Computed values

compound & system & method & remark & ΔBE(Hf 4f7/2) vs. the substrate peak [eV] & initial-state contribution to the substrate-referenced hafnium 4f7/2 binding-energy shift [eV] & screening component of the substrate-referenced hafnium 4f7/2 binding-energy shift [eV] \\
\hline
hydroxylated monoclinic HfO2(-111) surface (2.3 terminal OH/nm², 2.3 bridging OH/nm²) & surface Hf atom (bonded to 6 O, and to N of the adsorbate; 1.5 Å below the adsorbate-free surface's top heavy atom; one of 2 alike) beside the adsorbed product of the step O-H* + W(NtBu)2(NMe2)2 → O-W(NtBu)2(NMe2)* + HNMe2, surface coverage 0.76 nm⁻² & r2SCAN ΔSCF on r2SCAN+rVV10 geometries & its lab check passed, but had no case like this; the product may have lower forms; less sure for a transition metal in a compound & 0.01 & 0.06 & -0.05 \\